| Crystal | Case | Functional | Remark | q(EF = E_VBM), GaAs [e] | Stable charge state at the CBM of GaAs [e] |
|---|---|---|---|---|---|
| near-interface H_i at the GaAs(001)/pseudomorphic Al0.25Ga0.75As interface | distance from interface 1 0.1 Å into GaAs, charge +1 structure bonded to 1 As + 1 Ga, charge -1 structure bonded to 1 Ga | r²SCAN | one site in one model; shallow levels aren't counted | 1 | -1 |
| Ga vacancy near the Al2O3/Ga-terminated GaAs(001) interface | interface 1, upper (001) surface of GaAs, cation-terminated, adjoining Al2O3: site 6.1 Å within GaAs, bonded to 4 As | r²SCAN | one site in one model; shallow levels aren't counted; the defect moves or rebonds away from this site | 1 | -3 |